MoRuCoPtSi8 (P2/m) by r2SCAN (remark: doubtful: it includes the strain energy of another functional's geometry) → mixing energy relative to Ru<sub>2</sub>CoPtSi<sub>8</sub> and Mo<sub>2</sub>CoPtSi<sub>8</sub> in the P2/m structure 32.21 meV per atom